Calculated properties

Ga4SbAs3 in P-43m; r2SCAN with spin–orbit coupling (remark: The undoped crystal's own electrons and holes change the coefficient by 10 μV/K or more up to 10¹⁸ per cm³ at 600 K and up to 10¹⁹ at 900 K, and the second set's often at heavier doping and lower temperature too. Those values, of which some even have their sign reversed, hang on the gap, and on giving electrons and holes the same relaxation time. r2SCAN usually makes a gap too narrow. HSE06 gives these bands a gap of 0.69 eV); n$_i$ at 300 K: 1.8e+15 cm^-3; n$_i$ at 600 K: 1.7e+17 cm^-3; n$_i$ at 900 K: 1.2e+18 cm^-3
Cu$_4$HfS$_4$ in I-42m, hole-type charge carriers; HSE06 with spin–orbit coupling; S (900 K, doping 1e+18 cm⁻³): 851 μV K⁻¹; S (900 K, doping 1e+19 cm⁻³): 653 μV K⁻¹; S (900 K, doping 1e+20 cm⁻³): 455 μV K⁻¹; S (900 K, doping 1e+21 cm⁻³): 258 μV K⁻¹